α-cristobalite SiO2 (space group P41212) by PBEsol → E − E(C2/c) -0.82 meV atom⁻¹
ferroelectric LiTaO3, initial space group Cc by MACE-MPA-0 (machine-learned potential) → E − E(C2/c) -52.17 meV atom⁻¹